missing O atom near the interface of amorphous HfO₂ with amorphous InGaZn₄O₇, 5.5 Å from interface 1 in a-InGaZn₄O₇, coordinated by 1 In and 3 Zn, EF at the a-InGaZn₄O₇ VBM, chemical potential referenced to O₂ molecules by DFT-r2SCAN (remark: one site in one model; not converged with the cell's size; not checked against measurements) => defect formation energy in charge state +1 2.69 eV